Na3YBr6 in P-31c, element: Na, temperature: 600, vacancies: 2 | PET-MAD, by classical dynamics | log₁₀ of the sodium self-diffusion coefficient (or its upper limit) from molecular dynamics with a universal machine-learning potential at 600 K with 2% of Na sites vacant -5.59 cm²/s | log₁₀ of the MD-simulated 600 K Na ionic conductivity σ (Na vacancy fraction 2%, universal MLIP, may be an upper limit) -0.90 S/cm | Arrhenius activation energy of sodium diffusivity with 2% of sodium sites unoccupied from MD simulations using a foundation potential 0.36 eV